Task: estimate the transition-state theory on rev-vdW-DF2//r2SCAN+rVV10 (no better than guessing on published processes) result for the initial uptake of MoCl5 after the inhibitor benzenethiol (100 Pa; a full layer wherever it stays) on bare Mo(110) versus amorphous SiO2 with 4.1 OH per nm² (precursor at 10 Pa) (remark: this method missed its lab check on sticking probabilities; first steps on ideal surfaces, not a film's selectivity; one patch of a glass that a learned potential made; the slab has a lower form; this approach missed its lab check on selectivity; uptake on Mo(110) may be too high; uptake on SiO2 may be too low).
Answer: log10 of the uptake rate ratio of Mo(110) to SiO<sub>2</sub> at 250 °C 2.0, log10 of the uptake rate ratio of Mo(110) to SiO<sub>2</sub> at 400 °C 2.5 and log10 of the uptake rate ratio of Mo(110) to SiO<sub>2</sub> at 550 °C 2.8